DFT results

Compound & System & Theory & Remark & Mo 3d5/2 core-level binding energy relative to E$_{F}$ (calibrated against one experimental peak) [eV] & XPS chemical shift of Mo 3d5/2 from the substrate component [eV] \\
\hline
O(2×1)/Mo(110) with threefold-hollow adsorption at θ_O = 0.5 & surface Mo atom (bonded to O and 10 Mo, and to 2 O of the adsorbate; 1.0 Å below the adsorbate-free surface's top heavy atom) beside reacted 2,2,6,6-tetramethyl-3,5-heptanedione (enol) (split into C11H19O2 (on Mo) and H (on O)), coverage 0.55 per nm² & PBEsol ΔSCF on r2SCAN+rVV10 geometries & its lab check passed, but had no case like this; other products may be lower & 228.38 & 0.48 \\